Calculated properties

formula	symmetry	case	theory	remark	result
amorphous In-Ga-Zn oxide (In:Ga:Zn = 5:1:3)	-	O atom (bonded to 3 In and 1 Zn; 3.38 Å from the defect) at interstitial H (charge +1; as a hydroxyl; nearest metals Zn at 2.2 Å, Ga at 2.5 Å, In at 2.7 Å, In at 2.7 Å and In at 2.7 Å)	LAK on r2SCAN geometries	such values missed their lab check; a learned potential made the glass; the structure isn't a minimum in HSE06	oxygen-17 quadrupolar coupling C_Q 2.10 MHz
amorphous In$_2$O$_3$ (a-In$_2$O$_3$)	-	In atom (bonded to 5 O; 3.13 Å from the defect) at interstitial H (charge +1; as a hydroxyl; nearest metals In at 2.7 Å, In at 2.8 Å, In at 3.1 Å, In at 3.2 Å and In at 3.2 Å)	r2SCAN	such values missed their lab check, which had only other elements; a learned potential made the glass; includes a lasting rearrangement of the glass; the sign means little, as η is near 1	indium-115 quadrupolar coupling C_Q 128 MHz; asymmetry parameter η of the electric field gradient tensor 0.94
CH$_3$OH(ads) → CH$_2$OH(ads) + H(ads) on Mo(110) at a PhEt precoverage of 1.7 nm⁻²	-	1.75 nm² cell, PhEt: ethylbenzene	harmonic transition-state theory on RPBE//rev-vdW-DF2	the search may have missed a lower arrangement of the layer; any barrier to entering the layer is left out	log10 of the reactive sticking coefficient at 300 °C, neglecting site blocking by the layer -12.1
gas-phase dissociative ionization e⁻ + InMe2(SH) → InMe(SH)⁺ + CH3 + 2 e⁻	-	-	r2SCAN-D4//ωB97X-D3(BJ)	not checked against measurements	E$_{th}$ (thermochemical, 0 K) 9.01 eV
gaseous PCl2(NCO)	-	name: dichloro(isocyanato)phosphine	B2GP-PLYP-D3(BJ)//ωB97X-D3(BJ)	not checked against measurements	vertical IP 10.12 eV; adiabatic ionization potential 9.44 eV; EA (adiabatic) 1.45 eV; anion vertical detachment energy 3.64 eV
freestanding (001)-oriented monoclinic HfO$_2$ (P21/c) thin film with a thickness of 6 cation layers	-	1 O per face in a 26 Å² surface unit cell, each replaced with 2 F	HSE06 on r2SCAN+rVV10 geometries	not checked against measurements; the k-mesh can miss a band edge	electron affinity (EA) based on the bulk conduction band edge, averaged over the top and bottom surfaces 2.78 eV
an isolated pair of neutral Ru and Cs atoms	-	lowest electronic state found, spin-unrestricted	scalar-relativistic LDA	unlike r2SCAN's	N$_α$ − N$_β$ at R = 2.4 Å 1
RuAl	Pm$\bar{3}$m	free-standing 1.52 nm diameter [110] nanowire, Al$_{29}$Ru$_{29}$ per period, 58 atoms in total	r2SCAN	-	N$_{broken}$/N$_{bulk}$ for bonds no longer than 3.1 Å in the ideal cut 18 %; share of atoms with fewer nearest neighbours than in the bulk (ideal cut) 55 %
amorphous In-Zn oxide (In:Zn = 1:3)	-	Zn atom (bonded to 4 O; 2.59 Å from the defect) at an O vacancy holding one H (charge -1; as H on metal; the missing O was bonded to 1 In and 3 Zn; nearest metals In at 1.4 Å, Zn at 1.8 Å, Zn at 2.1 Å, Zn at 2.7 Å and Zn at 3.3 Å)	HSE06 on r2SCAN geometries	such values missed their lab check; a learned potential made the glass; it may ionize in a larger cell; metals trap two of the electrons, and in HSE06 such forms are almost never as stable as charge +1; the sign means little, as η is near 1	zinc-67 quadrupolar coupling C_Q -23.8 MHz
dissociative attachment of a free electron to IrF$_2$Cl$_2$ (gas phase, products IrF$_2$Cl⁻ and Cl)	-	-	CCSD(T)//ωB97X-D3(BJ)	not checked against measurements; a ground state's spin is unsure	E$_{th}$ (thermochemical, 0 K) -0.70 eV
gaseous SnH3(iPr)	-	name: trihydrido(isopropyl)tin	ωB97M-V//ωB97X-D3(BJ)	-	C(2p) character of the hole left by vertical ionisation 50 %; H(1s) character of the hole left by vertical ionisation 24 %; Sn(5p) character of the hole left by vertical ionisation 22 %; root-mean-square (RMS) radius of the orbital from which the electron is removed in vertical ionization 1.9 Å
interstitial K in amorphous TiSi$_2$O$_6$	-	E$_F$ = (E$_{VBM}$ + E$_{CBM}$)/2	r2SCAN	not checked against measurements; a learned potential made the glass	thermodynamically stable charge state 1 e
a-In–Ga–Zn–O with cation ratio In:Ga:Zn = 2:1:2	-	O atom (bonded to 3 In and 1 Zn; 2.59 Å from the defect) at an O vacancy holding two H (charge 0; as two H on metals; the missing O was bonded to 3 In and 1 Ga; nearest metals Ga at 1.9 Å, In at 2.3 Å, In at 2.6 Å, In at 2.6 Å and Ga at 3.3 Å)	r2SCAN	such values missed their lab check; a learned potential made the glass	oxygen-17 quadrupolar coupling C_Q -1.79 MHz; asymmetry parameter η of the electric field gradient tensor 0.67
the reaction Ru(CH3)* → Ru(CH2)* + H* on Ru(0001)	-	-	RPBE//rev-vdW-DF2	-	forward activation barrier from the adsorbed reactant 0.80 eV
non-crystalline Ta$_2$O$_5$	-	reaction Ta-O + H2O → Ta-OH + H-O of one molecule with one Ta-O bond, site selected for a low-lying product state, Ta–O distance 1.92 Å, first shell of 6 O for the attacked Ta and 2 Ta for the leaving O, Ta–O–Ta = 143°	PBE0-D3(BJ) on r2SCAN+rVV10 geometries	a learned potential made the glass; the attacked bond doesn't fully break	calculated transition-state band gap at Γ 5.55 eV; calculated Γ-point band gap of the product supercell 5.56 eV
LaCuAl$_3$	I4mm	at the r2SCAN equilibrium geometry	r2SCAN + SOC + Boltzmann transport with a constant mean free path	the same calculation in r2SCAN missed its lab check	295 K Hall concentration (unsigned, from the mean Hall coefficient) 1.48 ×10²² cm⁻³; 295 K Hall mobility per nm of MFP 2.09 cm²/Vs